Crystal	System	Method	Remark	Result
amorphous SiO$_2$ with an OH coverage of 4.1 nm⁻²	etch step (*O)2SiF2 + HF(g) → (*O)SiF3 + *OH (HF breaking the Si-O back bond, with a neighbouring group of the surface as the proton's relay), initial Si site coordination: 2 F at 1.58/1.58 Å + 2 O at 1.59/1.61 Å, A$_{cell}$ = 1.45 nm²	HSE06-D3(BJ)//r²SCAN+rVV10	not checked against measurements; one patch of a glass that a learned potential made; one site of one small amorphous model; the surface is metastable, as it has a lower form	reaction energy (from the separated reactants to the product) -0.30 eV; reaction energy (from the separated reactants to the product, at the best site found) -0.51 eV
amorphous GeSe2	reaction Se-Se + H2 → Se-H + H-Se of one molecule with one Se-Se bond, at one 2.34 Å bond picked as typical, with the attacked Se bonded to 1 Se and 1 Ge, and the leaving Se to 1 Se and 1 Ge at an angle of 102° to the bond	r²SCAN+rVV10	this method missed its lab check on reaction energies; a learned potential made the glass	reaction energy (from the free gas and the empty glass, negative if favourable) 0.15 eV
SiH$_3$CH$_3$* → SiH$_2$CH$_3$* + H* on Co/Si-terminated CoSi(100) with 4.3 preadsorbed PF$_3$ per nm²	1.17 nm² surface supercell	r²SCAN+rVV10//rev-vdW-DF2	not checked against measurements; the slab's lower magnetic state isn't used	reaction energy (each species adsorbed separately) 0.02 eV
loss of one H atom from adsorbed CoH(PF$_3$)$_4$ to the Co(0001) surface, leaving Co(PF$_3$)$_4$* and H*	-	rev-vdW-DF2	this method puts whole depositions too far uphill	reaction energy (each species adsorbed separately) -0.72 eV
glassy HfSiO$_4$	reaction Si-O + HCl → Si-Cl + H-O of one molecule with one Si-O bond, at a typical Si–O–Si linkage of 138°, breaking bond 1.62 Å, target Si bonded to 4 O, leaving O to 2 Si	PBE0-D3(BJ) on r²SCAN+rVV10 geometries	the same calculation in r2SCAN+rVV10 missed its lab check on reaction energies; a learned potential made the glass; other bonds change too; the search is unsure in glasses with a metal; the attacked bond doesn't fully break	reaction energy (from the free gas and the empty glass, negative if favourable) 1.44 eV
Si(100)-(2×1), with one Cl on each dimer atom	etch step (*Si)2SnCl2 + Cl2(g) → (*Si)SnCl3 + *SiCl (Cl2 breaking the Sn-Si back bond; once the site has reacted with 1 Cl2; Sn in place of the reacting Si atom), 1.18 nm² cell	HSE06-D3(BJ)//r²SCAN+rVV10	not checked against measurements; includes the strain of a crowded layer; other bonds change too	reaction energy (from the separated reactants to the product) -2.63 eV
CH$_3$C(CH$_3$)N* dissociating to CH$_3$C(CH$_2$)N* + H* on Al/Cu-terminated η2-CuAl(001) (b < c < a)	-	RPBE//rev-vdW-DF2	not checked against measurements	reaction energy (each species adsorbed separately) 0.28 eV
CHCC* → CCC* + H* on Co/Si-terminated CoSi$_2$(110)	-	optB88-vdW//rev-vdW-DF2	not checked against measurements	reaction energy (each species adsorbed separately) 0.88 eV